strontium copper arsenide (SrCu6As4) (I4/mmm, tetragonal) was studied in optB86b-vdW, where its net moment equals 0.00 μB per atom. Pt5InSi (P4/mmm) was studied in DFT-PBEsol, where its net moment equals 0.00 μB per atom. Within DFT-r2SCAN, lutetium hafnium oxide (Lu4Hf3O12) (P-1, triclinic) is found to have a net moment of 0.00 μB per atom. Ruddlesden–Popper Sr3Ti2O7 (I4/mmm, tetragonal) was studied in r2SCAN+rVV10, where its net moment equals 0.00 μB per atom. Zr6ZnBi2 (P-62m) was studied in DFT-r2SCAN, where its net moment equals 0.00 μB per atom. hafnium molybdenum antimonide (HfMoSb4) (Cm, monoclinic) was studied in HSEsol, where its net moment equals 0.00 μB per atom. strontium cerium nitride (SrCeN2) (R-3m, rhombohedral) was studied in DFT-r2SCAN, where its net moment equals 0.00 μB per atom. Within DFT-r2SCAN, C15 NbCo2 (Fd-3m) is found to have a net moment of 1.11 μB per atom. Within DFT-HSE06, Ba3Y2Cu2PtO10 (C2/m, monoclinic) is found to have a net moment of 0.00 μB per atom. yttrium iron silicide (Y3Fe2Si3) (Cmcm, orthorhombic) was studied in DFT-r2SCAN, where its net moment equals 0.00 μB per atom. barium arsenate (R-3m, rhombohedral) was studied in DFT-r2SCAN, where its net moment equals 0.00 μB per atom. Within DFT-r2SCAN, TiAs12O20 (I23) is found to have a net moment of 0.00 μB per atom. N2H2O2 (C2/c, monoclinic) was studied in rev-vdW-DF2, where its net moment equals 0.00 μB per atom. Within DFT-r2SCAN, Ba2MgH6 (P-3m1) is found to have a net moment of 0.00 μB per atom. NaBiHf2O6 (Pmn21) was studied in DFT-HSE06, where its net moment equals 0.00 μB per atom. RbInTe2 (I4/mcm) was studied in DFT-r2SCAN, where its net moment equals 0.00 μB per atom.